Computed values

In<sub>3</sub>P<sub>2</sub>As [P-3m1] was studied in WC, where its computed E<sub>g</sub> equals 0.0 eV.

Within HSE, HfGe<sub>2</sub>SiO<sub>8</sub> [C2/m] (cell parameters taken from HfTi<sub>2</sub>SiO<sub>8</sub>) is found to have a computed E<sub>g</sub> of 3.8 eV.